Simulation summary

Ga2TeS (R-3m) by LDA => energy of formation -0.36 eV/atom
BaSrPb2O6 (P4/mmm) by PBE+D3 (remark: doubtful: it includes the strain energy of another functional's geometry) => energy of formation -1.70 eV/atom
LuTe2 (P4/nmm) by PBE (remark: doubtful: it includes the strain energy of another functional's geometry) => energy of formation -0.99 eV/atom
Pb3Ge13 (P3m1) by PBEsol (remark: doubtful: it includes the strain energy of another functional's geometry) => energy of formation 0.17 eV/atom
TlAlSb2 (P-4m2) by PET-OMAD-S (machine-learned potential) => energy of formation 0.04 eV/atom
TaCSi (P3212) by PBEsol => energy of formation 0.33 eV/atom
HfSiCSn (P3m1) by r²SCAN (remark: doubtful: it includes the strain energy of another functional's geometry) => energy of formation 0.37 eV/atom
zinc silicon diarsenide (ZnSiAs2) (P4/mmm) by vdW-DF (remark: doubtful: it relaxed to a cell whose proportions differ from the given one's by over 8%) => energy of formation 0.49 eV/atom; vs experiment: ZnSiAs2 (I-42d): formation enthalpy = -92.9 kJ/mol
CaCr4S8 (R-3m), FM ordering by PBE (remark: doubtful: it includes the strain energy of another functional's geometry) => energy of formation -0.84 eV/atom
MoSeTe (P-6m2) by rev-vdW-DF2 => energy of formation -0.44 eV/atom
PbGe7 (P3m1) by PET-OMAD-S (machine-learned potential) => energy of formation 0.11 eV/atom
Ba2SrTi3O9 (Amm2) by vdW-DF-cx (remark: doubtful: it includes the strain energy of another functional's geometry) => energy of formation -3.47 eV/atom